HSE06 (partly with r2SCAN force constants) + T-matrix and Boltzmann transport run on c-BN, nickel incorporated on the boron sublattice, charge q = 0, 2S = 3, n_def = 1×10²⁰ cm⁻³ (remark: the same calculation in r2SCAN missed its lab check; leaves out scattering by the defect's spin or reorientation; from a small supercell, whose images affect the defect strongly) finished: lattice thermal conductivity reduction at room temperature = 57 %, increase in thermal resistivity at room temperature = 1.5 m K/kW
r2SCAN + T-matrix and Boltzmann transport run on zinc-blende InP (space group F-43m), interstitial B, charge +1, no free-carrier scattering, 1e20 defects/cm³ (remark: this method missed its lab check on dopants that give free carriers; the defect's scattering is probably a little low) finished: lattice thermal conductivity reduction at room temperature = 69 %, increase in thermal resistivity at room temperature = 35 m K/kW
PBEsol (partly with r2SCAN force constants) + T-matrix and Boltzmann transport run on Si-I, interstitial argon atom, with 1 × 10²⁰ cm⁻³ of charge-neutral defects (remark: the same calculation in r2SCAN missed its lab check) finished: lattice thermal conductivity reduction at room temperature = 43 %, increase in thermal resistivity at room temperature = 5.8 m K/kW
PBEsol (partly with r2SCAN force constants) + T-matrix and Boltzmann transport run on zinc-blende GaP (space group F-43m), yttrium incorporated on the gallium sublattice, with 1 × 10²⁰ cm⁻³ of charge-neutral defects (remark: the same calculation in r2SCAN missed its lab check; from a small supercell, whose images affect the defect strongly) finished: lattice thermal conductivity reduction at room temperature = 69 %, increase in thermal resistivity at room temperature = 23 m K/kW
r2SCAN + T-matrix and Boltzmann transport run on diamond-cubic Ge, copper on a lattice site, -3 charge state, 1 × 10²⁰ defects per cm³, excluding phonon scattering by free carriers (remark: this method missed its lab check on dopants that give free carriers; sensitive to a small gap between the defect's levels) finished: lattice thermal conductivity reduction at room temperature = 34 %, increase in thermal resistivity at room temperature = 8.5 m K/kW
HSE06 (partly with r2SCAN force constants) + T-matrix and Boltzmann transport run on 3C-SiC (space group F-43m), interstitial Fe, neutral, 2 unpaired electrons, 1e20 defects/cm³ (remark: the same calculation in r2SCAN missed its lab check; leaves out scattering by the defect's spin or reorientation; may not be converged in the phonon mesh; from a small supercell, whose images affect the defect strongly) finished: lattice thermal conductivity reduction at room temperature = 63 %, increase in thermal resistivity at room temperature = 3.2 m K/kW
r2SCAN + T-matrix and Boltzmann transport run on zinc-blende AlP (space group F-43m), B on Al's site, neutral, 1e20 defects/cm³ (remark: this method missed its lab check) finished: lattice thermal conductivity reduction at room temperature = 34 %, increase in thermal resistivity at room temperature = 4.8 m K/kW
HSE06 (partly with r2SCAN force constants) + T-matrix and Boltzmann transport run on sapphire (Al2O3), arsenic incorporated on the oxygen sublattice, q = -1, defect density 1×10²⁰ cm⁻³, without phonon-carrier scattering, orientational average (remark: the same calculation in r2SCAN missed its lab check on dopants that give free carriers; the defect's scattering is probably a little low) finished: lattice thermal conductivity reduction at room temperature = 36 %, increase in thermal resistivity at room temperature = 15 m K/kW
HSE06 (partly with r2SCAN force constants) + T-matrix and Boltzmann transport run on β-Si3N4 (space group P63/m), interstitial aluminum atom, q = +3, defect density 1×10²⁰ cm⁻³, without phonon-carrier scattering, orientational average (remark: the same calculation in r2SCAN missed its lab check on dopants that give free carriers; the defect's scattering is probably a little low; this method makes the pure crystal's conductivity far too high; a defect's relative effect may be much too large) finished: lattice thermal conductivity reduction at room temperature = 44 %
r2SCAN + T-matrix and Boltzmann transport run on m-HfO2, vacancy on O's site, three-coordinate oxygen site, charge state +2, defect density 1 × 10^20 cm^-3, without electron-phonon scattering, orientationally averaged (remark: this method missed its lab check on dopants that give free carriers; the defect's scattering is probably a little low; the host's anharmonic force constants fit less well than usual; a lower structure may have been missed; this charge state may not be the stable one) finished: lattice thermal conductivity reduction at room temperature = 18 %, increase in thermal resistivity at room temperature = 17 m K/kW
PBEsol (partly with r2SCAN force constants) + T-matrix and Boltzmann transport run on C (space group Fd-3m), Rh on C's site, charge +1, no free-carrier scattering, 1e20 defects/cm³ (remark: the same calculation in r2SCAN missed its lab check on dopants that give free carriers; from a small supercell, whose images affect the defect strongly) finished: lattice thermal conductivity reduction at room temperature = 76 %, increase in thermal resistivity at room temperature = 1.4 m K/kW
PBEsol (partly with r2SCAN force constants) + T-matrix and Boltzmann transport run on zinc-blende BP (space group F-43m), Be on B's site, charge -1, no free-carrier scattering, 1e20 defects/cm³ (remark: the same calculation in r2SCAN missed its lab check on dopants that give free carriers) finished: lattice thermal conductivity reduction at room temperature = 30 %, increase in thermal resistivity at room temperature = 0.88 m K/kW
r2SCAN + T-matrix and Boltzmann transport run on wurtzite BeO (space group P63mc), indium incorporated on the beryllium sublattice, q = -1, defect density 1×10²⁰ cm⁻³, without phonon-carrier scattering, orientational average (remark: this method missed its lab check on dopants that give free carriers; the defect's scattering is probably a little low) finished: lattice thermal conductivity reduction at room temperature = 72 %, increase in thermal resistivity at room temperature = 7.2 m K/kW
r2SCAN + T-matrix and Boltzmann transport run on monoclinic Ga2O3, zinc incorporated on the gallium sublattice, orientational average, q = -1 defects at 1x10^20 cm^-3 on fourfold (tetrahedral) Ga sites, ignoring scattering from mobile carriers (remark: this method missed its lab check on dopants that give free carriers; the defect's scattering is probably a little low; probably a little high, from the phonon mesh) finished: lattice thermal conductivity reduction at room temperature = 5.3 %, increase in thermal resistivity at room temperature = 3.0 m K/kW
r2SCAN + T-matrix and Boltzmann transport run on cubic BAs, yttrium incorporated on the boron sublattice, neutral, off-site Y, vacancy–interstitial-like, defect concentration 1×10²⁰ cm⁻³ (remark: this method missed its lab check) finished: lattice thermal conductivity reduction at room temperature = 94 %, increase in thermal resistivity at room temperature = 10 m K/kW
PBEsol (partly with r2SCAN force constants) + T-matrix and Boltzmann transport run on ZnInGaO4 (space group R3m), chromium incorporated on the zinc sublattice, ordered structure, charge state +2, 2 unpaired electrons, phonon-carrier scattering neglected, defect concentration 1×10²⁰ cm⁻³, directionally averaged (remark: the same calculation in r2SCAN missed its lab check on dopants that give free carriers; the defect's scattering is probably a little low; leaves out scattering by the defect's spin or reorientation; the real, disordered material conducts heat much less well; probably a little high, from the phonon mesh) finished: lattice thermal conductivity reduction at room temperature = 15 %, increase in thermal resistivity at room temperature = 7.5 m K/kW
HSE06 (partly with r2SCAN force constants) + T-matrix and Boltzmann transport run on zinc-blende InAs, interstitial hydrogen atom, +1 charge state, 1 × 10²⁰ defects per cm³, excluding phonon scattering by free carriers (remark: the same calculation in r2SCAN missed its lab check on dopants that give free carriers; the defect's scattering is probably a little low; rough, as an atom is too loosely held to be harmonic) finished: lattice thermal conductivity reduction at room temperature = 50 %, increase in thermal resistivity at room temperature = 37 m K/kW
r2SCAN + T-matrix and Boltzmann transport run on wurtzite AlN (space group P63mc), carbon incorporated on the aluminum sublattice, q = -1, C relaxed off-site, no electron–phonon scattering, defect density 1e20 cm⁻³, isotropic average (remark: this method missed its lab check on dopants that give free carriers; the defect's scattering is probably a little low) finished: lattice thermal conductivity reduction at room temperature = 47 %, increase in thermal resistivity at room temperature = 2.6 m K/kW
r2SCAN + T-matrix and Boltzmann transport run on wurtzite GaN, interstitial nickel atom, q = +2, S = 2/2, n_def = 1×10²⁰ cm⁻³, without phonon–carrier scattering, orientational average (remark: this method missed its lab check on dopants that give free carriers; the defect's scattering is probably a little low; leaves out scattering by the defect's spin or reorientation) finished: lattice thermal conductivity reduction at room temperature = 51 %, increase in thermal resistivity at room temperature = 4.3 m K/kW
r2SCAN + T-matrix and Boltzmann transport run on zinc-blende GaAs (space group F-43m), interstitial Al, charge +3, no free-carrier scattering, 1e20 defects/cm³ (remark: this method missed its lab check on dopants that give free carriers; the defect's scattering is probably a little low) finished: lattice thermal conductivity reduction at room temperature = 38 %, increase in thermal resistivity at room temperature = 15 m K/kW
r2SCAN + T-matrix and Boltzmann transport run on bixbyite In2O3 (space group Ia-3), carbon incorporated on the oxygen sublattice, q = -1, 1 unpaired spin, defect density 1e20 cm⁻³, without phonon-carrier scattering (remark: this method missed its lab check on dopants that give free carriers; the defect's scattering is probably a little low; leaves out scattering by the defect's spin or reorientation; the change in the bonds probably reaches beyond the atoms calculated) finished: lattice thermal conductivity reduction at room temperature = 10 %, increase in thermal resistivity at room temperature = 8.5 m K/kW
r2SCAN + T-matrix and Boltzmann transport run on zinc-blende GeSi, ruthenium incorporated on the germanium sublattice, ordered structure, neutral charge state, defect concentration 1×10²⁰ cm⁻³ (remark: this method missed its lab check; the real, disordered material conducts heat much less well) finished: lattice thermal conductivity reduction at room temperature = 34 %, increase in thermal resistivity at room temperature = 4.0 m K/kW
r2SCAN + T-matrix and Boltzmann transport run on rutile SnO2 (space group P42/mnm), carbon incorporated on the tin sublattice, uncharged, C shifted off its lattice site, akin to an interstitial next to a vacancy, 1E20 defects per cm³, mean over directions (remark: this method missed its lab check) finished: lattice thermal conductivity reduction at room temperature = 49 %, increase in thermal resistivity at room temperature = 21 m K/kW
r2SCAN + T-matrix and Boltzmann transport run on wurtzite ZnO (space group P63mc), Si on Zn's site, charge +2, no free-carrier scattering, 1e20 defects/cm³, averaged over directions (remark: this method missed its lab check on dopants that give free carriers; the defect's scattering is probably a little low) finished: lattice thermal conductivity reduction at room temperature = 29 %, increase in thermal resistivity at room temperature = 8.6 m K/kW
PBEsol (partly with r2SCAN force constants) + T-matrix and Boltzmann transport run on rock-salt MgO, chromium incorporated on the magnesium sublattice, 1 × 10^20 defects per cm^3, each with charge +1 and 3 unpaired electrons, no phonon scattering by free carriers (remark: the same calculation in r2SCAN missed its lab check on dopants that give free carriers; the defect's scattering is probably a little low; leaves out scattering by the defect's spin or reorientation) finished: lattice thermal conductivity reduction at room temperature = 10 %, increase in thermal resistivity at room temperature = 2.1 m K/kW